trigonal MgAl2TiO6 (space group P-3m1, trigonal), lithium-for-magnesium substitution, 1 out of 4
functional: MACE-MPA-0 (machine-learned potential)
substitution energy: 3.9 eV

orthorhombic ordered Ge0.25Si0.75O2 (space group Cmmm, orthorhombic), gallium-for-silicon substitution (site 2 of 2), 1 out of 6
functional: DFT-PBE
calculated maximum bandgap in the neighbourhood of the Fermi energy: 3.476 eV
calculated gap between the highest occupied and lowest unoccupied levels: 0.000 eV